Calculated properties

Compound	Space group	Method	Remark	Polycrystalline longitudinal elastic wave velocity v_l [km s⁻¹]	Speed of sound (shear waves, polycrystal) [km s⁻¹]	Elastic-constant Debye temperature T_D [K]	observed
rhombohedral Zr4O4Te3S	R3	PBE	-	5.016	2.439	310.7	-
Ca4Te3Se	Pm-3m	PBEsol	-	4.264	2.499	265.8	-
galena (lead sulfide)	Fm-3m	PBE	-	3.549	2.015	221.8	longitudinal speed of sound = 4080 m/s (cubic, 298 K), transverse speed of sound = 1840 m/s (cubic, 298 K), Debye temperature = 229 K (from elastic constants)
trigonal In2GaAl3P6	P31m	GFN1-xTB (tight binding)	-	5.776	3.094	361.5	-
cubic MnNiAlSi	F-43m	MACE-MPA-0 (machine-learned potential)	-	6.071	3.187	470.9	-
zinc blende mercury telluride	-	PBEsol	doubtful: the k-mesh, or the interpolation on it, may be too coarse	2.720	1.195	123.0	longitudinal speed of sound = 2.76 km/s (298 K), Debye temperature = 141 K (sphalerite)
monoclinic SnGeSi10	Pm	MACE-MPA-0 (machine-learned potential)	-	6.779	3.778	448.6	-
monoclinic Y2SiGeO7	Cm	PBEsol	-	6.806	3.440	482.6	-